{"formula": "ZnInGaO4", "sg": "R3m", "case": "La on Ga's site, ordered model, neutral", "xc": "DFT-r2SCAN", "on-site force constant of La (softest direction) [eV/Å²]": 17.7, "on-site force constant of La (intermediate direction) [eV/Å²]": 18.5, "on-site force constant of La (stiffest direction) [eV/Å²]": 18.5}
{"formula": "3C-silicon carbide", "case": "La at the Si position (La_Si), charge -1", "xc": "DFT-HSE06", "remark": "from a small supercell, whose images affect the defect strongly", "on-site force constant of La (in any direction) [eV/Å²]": 20.4}
{"formula": "cubic BAs", "sg": "F-43m", "case": "La on B's site, neutral, La relaxed off the site", "xc": "DFT-r2SCAN", "remark": "rough, as an atom is too loosely held to be harmonic; its structure depends on the supercell's size", "on-site force constant of La (softest direction) [eV/Å²]": 10.2, "on-site force constant of La (intermediate direction) [eV/Å²]": 23.2, "on-site force constant of La (stiffest direction) [eV/Å²]": 23.3}
{"formula": "bixbyite indium sesquioxide", "case": "La at the In position (La_In), C2-symmetric In site, neutral", "xc": "DFT-PBEsol", "on-site force constant of La (softest direction) [eV/Å²]": 11.9, "on-site force constant of La (intermediate direction) [eV/Å²]": 15.4, "on-site force constant of La (stiffest direction) [eV/Å²]": 18.2}